With optB88-vdW//rev-vdW-DF2, we obtain for the reaction CF2O* → CFO* + F* on Rh(100) (remark: the same calculation in rev-vdW-DF2 missed its lab check) a forward barrier E_a,fwd, referenced to the adsorbed reactant of 0.10 eV and an energy of the activated complex relative to the reactant in the gas phase of -0.69 eV.